First-principles data

Within HISS, a vanadium substitutional on Ta (12-fold site) in Ta3B4 (Immm) (1/15 substitution) is found to have a density of states within about 0.4 eV of the Fermi energy of 0.226 states/eV per atom.
Bi_Mg (site 2 of 3) in Cd3Mg3SSe5 (Cm) (1/9 substitution) was studied in DD-RSH-CAM, where its calculated largest energy gap near the Fermi level equals 1.518 eV, its calculated highest occupied to lowest unoccupied eigenvalue gap equals 1.340 eV, its total spin magnetic moment of the cell equals 1 μB and its maximum local spin moment equals 0.363 μB.